We ran B3LYP-D4/C-PCM on the second transition state in the aqueous cleavage of the Si-Si bond of SiH(SiH3)(OH)-SiH3 (a cluster model of silicon) by OH⁻ with N(CH3)4⁺ (3 further explicit waters, etchant at 1 mol/L, its parts already together, associative path; at this point: Si-Si breaks) and found that its length of the Si–Si bond to the leaving group is 3.057 angstrom and its imaginary frequency (absolute value) is 50 1/cm. When SiI2N(C(CH3)(NCH(CH3)2))(CH(CH3)2)* → SiIN(C(CH3)(NCH(CH3)2))(CH(CH3)2)* + I* on the Co/Si-terminated CoSi2(110) surface is calculated with rev-vdW-DF2 (remark: this method missed its lab check; the saddle has no imaginary mode on a rigid slab), the activation energy from the adsorbed reactant is 0.19 eV.